Relaxed structures from a DFT study of interstitial Be at the As core of the 90° Shockley partial in GaAs (F-43m)

They can include metastable forms and reference structures, such as a clean host or a free molecule. Learned potentials proposed many of the starting structures, and made any amorphous part.

The defect in the dipole's cell (As288BeGa288), relaxed in r2SCAN:
577
Lattice="19.6274 -19.6999 0.0151 21.968 19.6999 -0.0305 0 0 16.0337" pbc="T T T"
As 20.444 -16.828 0.02
Ga 22.735 -16.001 0.017
As 15.7 -13.521 0.014
As 22.629 -13.546 0.011
Ga 18.02 -12.703 0.017
As 10.985 -10.262 0.024
As 17.974 -10.245 0.01
Ga 20.293 -9.433 0.007
As 20.316 -6.974 0.005
Ga 22.631 -6.156 -0.002
Ga 29.461 -6.245 0.01
Ga 8.596 -6.122 0.02
Ga 15.7 -6.138 0.001
As 29.499 -3.814 -0.006
As 8.505 -3.666 0.022
As 36.192 -3.721 0.028
Ga 3.816 -2.871 0.021
Ga 18.18 -2.865 -0.002
As 18.521 -0.42 -0.003
Ga 1.128 0.414 0.033
Ga 35.913 0.4 -0.012
As 21.142 2.874 -0.008
As 35.484 2.852 -0.012
As 14.363 3.005 -0.01
Ga 30.634 3.545 0.037
Ga 23.476 3.705 -0.013
Ga 37.797 3.724 -0.007
Ga 16.642 3.761 -0.003
As 30.625 6.051 0.026
As 16.711 6.198 0.002
As 23.584 6.16 -0.007
Ga 32.949 6.948 -0.003
Ga 19.003 7.004 -0.006
Ga 25.917 6.965 -0.003
As 25.951 9.427 -0.003
As 19.02 9.452 0
Ga 14.423 10.233 0.021
Ga 28.278 10.245 0.009
Ga 21.319 10.27 -0.007
As 21.279 12.725 -0.005
As 28.25 12.711 -0.003
Ga 16.664 13.523 0.008
Ga 23.584 13.542 -0.009
As 23.477 15.996 -0.013
Ga 18.838 16.817 -0.002
Ga 31.771 -2.982 0.126
As 3.465 -0.419 0.085
Ga 7.916 0.395 0.062
As 14.388 12.678 0.058
As 31.549 -0.57 0.232
Ga 13.884 0.624 0.268
Ga 11.643 0.612 1.305
Be 32.963 0.463 1.503
Ga 12.176 -6.053 1.946
As 12.237 -3.571 1.855
Ga 24.3 0.421 1.924
As 10.975 2.934 1.897
Ga 8.712 7.014 1.945
As 17.001 -16.809 2.028
Ga 19.305 -15.984 2.027
As 19.183 -13.532 2.019
As 26.055 -13.507 1.989
Ga 14.507 -12.73 2.024
Ga 21.487 -12.718 2.014
As 14.475 -10.253 2.013
As 21.437 -10.264 2.009
As 28.312 -10.254 1.985
Ga 30.622 -9.495 1.997
Ga 9.819 -9.399 2.03
Ga 16.81 -9.426 2.017
Ga 23.737 -9.444 2.007
As 30.606 -7.066 1.998
As 16.837 -6.96 2.02
As 23.746 -6.994 2.004
As 9.828 -6.907 2.019
Ga 26.047 -6.2 1.997
Ga 19.172 -6.149 2.011
As 5.029 -3.677 2.033
As 19.292 -3.689 2.015
As 26.11 -3.748 1.994
Ga 28.41 -2.997 1.995
Ga 21.626 -2.858 1.997
Ga 35.066 -2.88 2.037
Ga 14.678 -2.808 1.979
As 28.515 -0.521 1.984
As 21.947 -0.409 1.981
As 34.841 -0.422 2.034
Ga 17.49 0.418 2.027
Ga 39.309 0.437 1.998
As 31.862 2.598 2.044
As 4.25 2.869 2.006
As 17.716 2.876 2
As 24.641 2.865 1.98
Ga 27.023 3.646 1.982
Ga 34.322 3.619 2.031
Ga 20.018 3.706 1.998
Ga 6.503 3.752 1.964
Ga 13.216 3.825 1.967
As 27.097 6.118 1.991
As 34.131 6.093 2.002
As 13.274 6.245 1.998
As 20.127 6.162 1.998
Ga 29.45 6.91 2.022
Ga 15.574 7 2.005
Ga 22.436 6.989 1.997
As 15.578 9.439 2.016
As 22.472 9.447 1.999
As 29.471 9.404 2.009
Ga 17.866 10.261 2.003
Ga 24.788 10.268 1.998
As 17.825 12.711 2.004
As 24.762 12.728 1.998
Ga 20.114 13.535 2
Ga 27.082 13.561 2.003
As 20.005 15.988 1.995
Ga 22.289 16.817 1.989
As 21.988 19.275 1.996
Ga 32.873 -6.21 2.085
Ga 7.348 -2.796 2.068
As 15.204 -0.398 2.058
Ga 4.663 0.42 2.074
As 32.82 -3.757 2.164
As 7.043 -0.342 2.208
Ga 30.729 0.261 2.458
As 11.754 -0.363 3.632
Ga 11.189 -2.752 3.915
Ga 9.865 3.803 3.927
As 9.854 6.235 3.941
As 20.453 -16.824 4.032
Ga 22.745 -15.998 4.029
As 15.709 -13.519 4.028
As 22.628 -13.547 4.019
Ga 18.027 -12.703 4.023
Ga 24.918 -12.726 4.009
As 10.984 -10.274 4.027
As 24.866 -10.28 4.007
As 17.98 -10.249 4.018
Ga 27.161 -9.484 3.994
Ga 13.307 -9.391 4.01
Ga 20.296 -9.437 4.014
As 27.148 -7.051 4
As 20.318 -6.982 4.012
As 13.32 -6.902 3.985
Ga 29.458 -6.341 4.002
Ga 22.627 -6.159 4.008
Ga 15.675 -6.108 4.022
Ga 8.673 -6.009 4.029
As 29.438 -3.927 3.991
As 22.73 -3.704 4.004
As 36.232 -3.724 4.016
As 15.768 -3.642 4.03
As 8.7 -3.501 4.035
Ga 3.79 -2.882 4.026
Ga 25.039 -2.892 4.001
Ga 18.147 -2.846 4.016
As 3.461 -0.426 4.027
As 25.249 -0.434 3.998
As 38.246 -0.411 4.017
Ga 1.147 0.42 4.013
Ga 14.05 0.399 4.045
Ga 20.848 0.426 4.017
Ga 27.524 0.397 3.98
Ga 35.946 0.453 3.985
As 28.168 2.794 4.009
As 14.287 2.873 3.954
As 21.152 2.876 3.998
As 7.582 2.997 3.993
Ga 16.58 3.693 3.997
Ga 23.487 3.702 3.987
Ga 37.815 3.732 4.009
As 30.626 6.013 4.027
As 16.681 6.15 4.005
As 23.597 6.164 3.993
Ga 32.951 6.931 4.013
Ga 12.142 7.024 3.999
Ga 18.979 6.974 4
Ga 25.929 6.98 3.988
As 19.007 9.428 4.002
As 25.972 9.449 3.995
As 12.132 9.453 4.003
Ga 14.433 10.233 4.02
Ga 21.307 10.256 4.002
Ga 28.306 10.284 4.002
As 14.41 12.671 4.043
As 21.271 12.711 4.002
As 28.31 12.771 3.999
Ga 16.683 13.521 4.01
Ga 23.574 13.531 4
As 23.46 15.985 3.997
Ga 18.868 16.825 4.005
As 18.505 -0.402 4.072
As 35.5 2.879 4.052
Ga 30.643 3.494 4.092
Ga 31.647 -3.041 4.203
Ga 8.078 0.607 4.294
As 31.11 -0.651 4.773
Ga 10.315 0.6 5.331
As 28.811 -0.643 5.775
As 34.838 -0.457 5.939
As 10.948 2.923 5.907
Ga 19.303 -15.988 6.042
As 19.18 -13.534 6.032
As 26.052 -13.506 6.027
Ga 14.526 -12.693 6.028
Ga 21.486 -12.72 6.026
As 21.436 -10.265 6.021
As 28.312 -10.26 5.999
As 14.489 -10.229 6.012
Ga 30.613 -9.48 6.024
Ga 9.819 -9.402 6.028
Ga 16.821 -9.419 6.02
Ga 23.736 -9.446 6.01
As 16.848 -6.962 6.013
As 23.747 -6.997 6.011
As 30.604 -7.05 6.028
As 9.827 -6.91 6.03
Ga 19.179 -6.15 6.015
Ga 26.051 -6.213 6.007
Ga 12.172 -6.055 6.009
As 26.105 -3.767 6.007
As 5.004 -3.707 6.021
As 19.297 -3.695 6.01
As 12.224 -3.568 6.007
Ga 28.403 -3.047 5.981
Ga 21.627 -2.865 6.011
Ga 35.092 -2.923 6.016
Ga 7.308 -2.816 6.019
As 21.935 -0.415 6.024
Ga 24.236 0.444 6.015
Ga 39.355 0.434 6.011
As 4.245 2.873 6.023
As 17.694 2.872 6.008
As 24.622 2.881 5.998
Ga 13.237 3.718 5.968
Ga 20.01 3.695 5.999
Ga 26.988 3.695 5.985
Ga 6.508 3.753 6.024
As 13.261 6.169 5.986
As 20.121 6.156 6.004
As 27.082 6.151 5.999
As 34.17 6.161 6.02
Ga 29.439 6.925 6.012
Ga 8.716 7.002 5.963
Ga 15.554 6.977 6.007
Ga 22.434 6.979 5.998
As 15.57 9.423 6.02
As 22.468 9.436 6.003
As 29.467 9.414 6.003
Ga 17.864 10.241 6.005
Ga 24.785 10.252 6
As 17.833 12.689 6.004
As 24.752 12.711 6.001
Ga 20.119 13.531 6.009
Ga 27.069 13.538 5.996
As 20.016 15.985 6.008
Ga 22.301 16.821 6.009
As 22.048 19.286 6.015
As 16.999 -16.816 6.051
Ga 32.897 -6.272 6.072
As 32.87 -3.836 6.131
Ga 14.632 -2.779 6.057
As 6.759 -0.406 6.1
Ga 4.481 0.41 6.067
Ga 17.311 0.427 6.07
As 31.952 2.811 6.133
Ga 34.278 3.707 6.053
As 14.922 -0.328 6.197
Ga 32.596 0.438 6.41
As 10.204 -0.39 7.638
Ga 10.813 -2.777 7.915
As 25.462 -0.422 7.929
Ga 27.846 0.416 7.879
Ga 35.933 0.38 7.932
Ga 9.88 3.77 7.927
As 20.455 -16.826 8.048
Ga 22.742 -15.996 8.04
As 15.692 -13.527 8.037
As 22.636 -13.539 8.03
Ga 18.014 -12.706 8.035
Ga 24.917 -12.68 8.019
As 10.983 -10.253 8.039
As 17.973 -10.247 8.029
As 24.882 -10.237 8.016
Ga 13.316 -9.414 8.019
Ga 20.292 -9.433 8.024
Ga 27.185 -9.44 8.003
As 20.317 -6.974 8.023
As 27.198 -6.993 8.011
As 13.351 -6.942 7.993
Ga 22.633 -6.154 8.017
Ga 29.503 -6.208 8.026
Ga 8.595 -6.121 8.034
Ga 15.698 -6.137 8.02
As 29.557 -3.752 8.016
As 36.227 -3.78 8.01
As 8.504 -3.665 8.038
As 15.82 -3.681 8.013
As 22.745 -3.693 8.014
Ga 3.819 -2.875 8.044
Ga 18.175 -2.863 8.018
Ga 25.062 -2.867 8.004
As 18.51 -0.418 8.02
As 38.241 -0.43 8
Ga 20.822 0.432 8.008
As 28.183 2.85 7.967
As 35.467 2.826 8.038
As 7.638 2.875 8.003
As 21.138 2.879 8.009
As 14.363 3.004 8.006
Ga 23.472 3.712 8.002
Ga 37.778 3.716 8.024
Ga 16.642 3.763 8.012
As 30.61 6.096 8.027
As 9.847 6.204 7.961
As 16.71 6.2 8.014
As 23.583 6.166 8.008
Ga 12.143 6.982 7.988
Ga 19.003 7.005 8.01
Ga 25.915 6.971 8.009
Ga 32.946 6.96 8.019
As 12.135 9.413 7.997
As 25.949 9.431 8.01
As 19.019 9.452 8.015
Ga 14.429 10.214 8.03
Ga 28.279 10.243 8.01
Ga 21.32 10.267 8.011
As 21.281 12.72 8.015
As 28.25 12.71 8.006
Ga 16.686 13.478 8.008
Ga 23.586 13.538 8.011
As 23.481 15.992 8.012
Ga 18.854 16.804 8.011
As 3.481 -0.421 8.119
Ga 1.153 0.417 8.081
Ga 7.916 0.394 8.08
Ga 30.588 3.614 8.069
As 14.402 12.654 8.065
Ga 31.869 -3.017 8.194
Ga 13.884 0.623 8.285
As 32.435 -0.63 8.69
Ga 11.643 0.611 9.322
As 34.701 -0.603 9.805
As 12.237 -3.568 9.872
As 28.749 -0.479 9.921
Ga 24.304 0.427 9.947
As 10.975 2.933 9.914
As 17 -16.816 10.046
Ga 19.305 -15.984 10.046
As 19.181 -13.532 10.036
As 26.054 -13.509 10.007
Ga 14.48 -12.741 10.039
Ga 21.487 -12.715 10.031
As 14.469 -10.26 10.029
As 21.442 -10.26 10.025
As 28.307 -10.261 10.002
Ga 30.616 -9.512 10.012
Ga 9.819 -9.388 10.045
Ga 16.804 -9.43 10.034
Ga 23.743 -9.435 10.022
As 30.602 -7.086 10.015
As 16.835 -6.963 10.037
As 23.762 -6.982 10.018
As 9.828 -6.898 10.035
Ga 19.17 -6.15 10.028
Ga 26.066 -6.178 10.011
Ga 12.176 -6.048 9.962
As 19.292 -3.689 10.032
As 26.151 -3.721 10.003
Ga 35.101 -3.022 10.029
Ga 21.625 -2.855 10.014
Ga 28.455 -2.939 10.01
Ga 14.676 -2.805 9.997
As 21.951 -0.406 9.999
Ga 17.485 0.422 10.049
Ga 39.278 0.429 10.023
As 4.254 2.867 10.027
As 17.716 2.88 10.018
As 24.633 2.873 9.995
Ga 34.164 3.574 10.025
Ga 20.019 3.711 10.018
Ga 27.006 3.667 10.002
Ga 6.505 3.751 9.982
Ga 13.217 3.823 9.984
As 27.091 6.135 10.007
As 34.109 6.074 10.013
As 13.274 6.242 10.014
As 20.126 6.167 10.017
Ga 29.436 6.946 10.036
Ga 8.71 7.008 9.961
Ga 15.575 6.995 10.021
Ga 22.437 6.99 10.016
As 15.579 9.431 10.034
As 22.472 9.447 10.019
As 29.466 9.429 10.021
Ga 17.867 10.254 10.024
Ga 24.79 10.265 10.017
As 17.824 12.702 10.029
As 24.763 12.725 10.018
Ga 20.113 13.528 10.02
Ga 27.085 13.554 10.02
As 20.003 15.981 10.018
Ga 22.287 16.814 10.012
As 21.967 19.272 10.024
Ga 32.887 -6.307 10.113
As 5.032 -3.683 10.053
Ga 7.35 -2.798 10.087
As 15.201 -0.395 10.078
Ga 4.673 0.419 10.101
As 31.709 2.766 10.11
As 32.853 -3.879 10.214
As 7.05 -0.344 10.23
Ga 30.999 0.394 10.366
As 11.754 -0.362 11.651
Ga 11.189 -2.75 11.933
Ga 27.634 0.391 11.899
Ga 9.866 3.799 11.944
As 20.456 -16.827 12.046
Ga 22.746 -15.998 12.046
As 15.686 -13.54 12.037
As 22.627 -13.547 12.035
Ga 18.01 -12.716 12.036
Ga 24.917 -12.725 12.026
As 10.985 -10.259 12.042
As 17.974 -10.258 12.032
As 24.866 -10.279 12.023
Ga 27.16 -9.482 12.011
Ga 13.308 -9.383 12.024
Ga 20.292 -9.44 12.028
As 20.32 -6.983 12.025
As 27.15 -7.049 12.015
As 13.322 -6.896 12.002
Ga 29.458 -6.339 12.016
Ga 22.632 -6.155 12.019
Ga 15.677 -6.105 12.038
Ga 8.675 -6.008 12.048
As 29.448 -3.925 11.997
As 22.744 -3.699 12.012
As 15.77 -3.639 12.047
Ga 3.789 -2.885 12.045
Ga 25.056 -2.878 12.002
Ga 18.149 -2.843 12.032
As 3.453 -0.429 12.045
As 25.33 -0.424 11.981
As 38.077 -0.427 11.968
Ga 1.135 0.416 12.031
Ga 20.854 0.427 12.035
Ga 35.691 0.411 11.976
As 28.15 2.819 12.021
As 14.288 2.875 11.973
As 21.153 2.878 12.016
As 35.432 2.86 12.015
As 7.584 2.994 12.011
Ga 16.581 3.695 12.017
Ga 23.488 3.704 12.009
Ga 37.77 3.703 12.004
As 9.852 6.23 11.958
As 16.681 6.151 12.026
As 23.598 6.165 12.014
Ga 12.141 7.018 12.016
Ga 18.978 6.977 12.023
Ga 25.931 6.981 12.013
Ga 32.947 6.951 12.019
As 12.129 9.444 12.02
As 19.004 9.432 12.028
As 25.973 9.45 12.017
Ga 14.436 10.203 12.047
Ga 21.306 10.256 12.023
Ga 28.306 10.286 12.026
As 21.267 12.711 12.025
As 28.311 12.772 12.02
Ga 16.676 13.502 12.042
Ga 23.572 13.529 12.02
As 23.457 15.983 12.017
Ga 18.843 16.82 12.015
As 36.217 -3.746 12.065
As 8.702 -3.501 12.054
As 18.508 -0.399 12.089
Ga 14.049 0.4 12.064
Ga 30.562 3.631 12.087
As 30.6 6.107 12.064
As 14.413 12.632 12.085
Ga 31.663 -3.048 12.199
Ga 8.082 0.606 12.315
As 31.123 -0.641 12.631
Ga 10.317 0.6 13.351
As 28.844 -0.641 13.745
As 10.95 2.924 13.926
As 16.981 -16.82 14.04
Ga 19.293 -15.995 14.046
As 19.172 -13.54 14.043
As 26.05 -13.509 14.043
Ga 14.526 -12.69 14.039
Ga 21.479 -12.724 14.04
As 21.432 -10.269 14.035
As 28.307 -10.265 14.015
As 14.491 -10.227 14.025
Ga 30.608 -9.485 14.038
Ga 9.82 -9.4 14.049
Ga 16.822 -9.418 14.034
Ga 23.732 -9.448 14.025
As 30.589 -7.058 14.046
As 16.851 -6.96 14.027
As 23.744 -6.997 14.025
As 9.829 -6.909 14.049
Ga 26.047 -6.209 14.019
Ga 12.173 -6.053 14.027
Ga 19.182 -6.149 14.028
As 26.106 -3.761 14.012
As 5.005 -3.709 14.039
As 19.304 -3.694 14.022
As 12.225 -3.566 14.025
Ga 28.408 -3.048 13.988
Ga 21.636 -2.863 14.019
Ga 7.309 -2.817 14.036
As 34.746 -0.451 14.039
As 21.965 -0.416 14.027
Ga 24.281 0.433 14.003
Ga 39.255 0.423 13.98
As 4.245 2.872 14.038
As 17.695 2.873 14.026
As 24.625 2.876 14.019
Ga 13.237 3.72 13.987
Ga 20.012 3.695 14.018
Ga 26.989 3.685 14.008
Ga 34.261 3.718 14.039
Ga 6.508 3.751 14.039
As 27.085 6.146 14.025
As 13.261 6.17 14.006
As 20.122 6.155 14.023
As 34.171 6.171 14.024
Ga 8.714 6.998 13.978
Ga 15.555 6.974 14.032
Ga 22.435 6.978 14.018
As 22.469 9.436 14.023
As 29.465 9.428 14.04
Ga 17.86 10.25 14.034
Ga 24.786 10.251 14.022
As 17.822 12.702 14.044
As 24.753 12.71 14.02
Ga 20.109 13.538 14.027
Ga 27.07 13.537 14.017
As 19.998 15.995 14.025
Ga 22.286 16.825 14.02
As 21.982 19.285 14.002
Ga 32.88 -6.276 14.092
Ga 35.047 -2.917 14.054
Ga 14.634 -2.778 14.074
As 6.76 -0.407 14.116
Ga 4.482 0.408 14.079
Ga 17.314 0.427 14.087
As 31.929 2.868 14.074
Ga 29.433 6.945 14.062
As 15.57 9.419 14.053
As 32.836 -3.844 14.151
As 14.923 -0.327 14.215
Ga 32.485 0.492 14.279
As 10.204 -0.39 15.657
Ga 10.814 -2.778 15.933
As 25.469 -0.43 15.943
Ga 27.871 0.397 15.861
Ga 9.88 3.773 15.944
Ga 24.909 -12.69 16.034
As 24.869 -10.25 16.032
Ga 27.17 -9.459 16.018
Ga 13.318 -9.417 16.033
As 27.165 -7.02 16.027
As 13.352 -6.944 16.01
As 15.823 -3.682 16.029
As 22.743 -3.696 16.028
Ga 25.059 -2.872 16.013
As 38.224 -0.42 16.018
Ga 20.838 0.426 16.012
As 28.209 2.83 15.986
As 7.639 2.877 16.02
As 9.847 6.207 15.978
Ga 12.143 6.988 16.007
As 12.133 9.42 16.015
